Calculated properties

## C-O bond scission in adsorbed CO to give C* + O* on Al/Sc-terminated Al$_3$Sc(111)
rev-vdW-DF2 results
remark: not checked against measurements; an adsorbed atom has sunk below the surface
ΔE of reaction with adsorbates at infinite separation: -2.46 eV

## the reaction Zr(N(CH3)2)4* → Zr(CH3NCH2)(N(CH3)2)3* + H* on Si-terminated ZrSi2(021) (axes c < a < b)
RPBE//rev-vdW-DF2 results
remark: this method puts whole depositions too far uphill
ΔE of reaction with adsorbates at infinite separation: -0.51 eV

## hydroxylated m-ZrO$_2$($\bar{1}$11) with 4.5 bridging OH/nm², reaction Ru(tmm)(CO)3 → Ru(tmm)(CO)2* + CO (Ru(tmm)(CO)3 = tricarbonyl(trimethylenemethane)ruthenium) at a full inhibitor layer of acetic acid (bound by AcOH + OH* → C2H3O2* + H2O; 4.5 per nm²), less one molecule per cell,, A = 1.33 nm² per cell
HSE06-D3(BJ)//r²SCAN+rVV10 results
remark: not checked against measurements
final-state energy with products adsorbed, relative to reactants at infinite separation: 0.86 eV
ΔE$_r$ for non-interacting reactants going to non-interacting products: 1.11 eV

## surface reaction AlBrI$_2$* → AlBrI* + I* on the Al-terminated γ-TiAl(110) surface
rev-vdW-DF2 results
remark: this method puts whole depositions too far uphill
ΔE of reaction with adsorbates at infinite separation: -0.03 eV

## clean W(110) surface, reaction [C5H14NSi]* + AlMe3 → Me* + [C5H14NSi]AlMe2* (AlMe3 = trimethylaluminium) at a full inhibitor layer of (dimethylamino)trimethylsilane (bound by SiMe3(NMe2) → SiC5H14N* + ½ H2; 2.0 per nm²), A = 1.48 nm² per cell
r²SCAN+rVV10 results
remark: not checked against measurements; other bonds change too
final-state energy with products adsorbed, relative to reactants at infinite separation: -1.65 eV

## splitting of surface-bound SiHCl$_2$ into surface-bound SiCl$_2$ and one hydrogen adatom on the molybdenum/silicon-terminated (110) face of tetragonal MoSi$_2$
r²SCAN+rVV10//rev-vdW-DF2 results
remark: not checked against measurements
ΔE of reaction with adsorbates at infinite separation: 0.18 eV

## the reaction RhH* + H* → Rh* + H2* on Rh(111)
RPBE//rev-vdW-DF2 results
remark: this method puts whole depositions too far uphill
ΔE of reaction with adsorbates at infinite separation: 0.61 eV

## amorphous Al$_2$O$_3$ with 7.2 OH/nm², reaction OH* + EtOH → OEt* + H2O (EtOH = ethanol), A = 1.11 nm² per cell
r²SCAN+rVV10 results
remark: not checked against measurements; one patch of a glass that a learned potential made; the slab has a lower form
final-state energy with products adsorbed, relative to reactants at infinite separation: -0.56 eV
ΔE$_r$ for non-interacting reactants going to non-interacting products: -0.05 eV
reaction energy for desorption of the gaseous product: 0.51 eV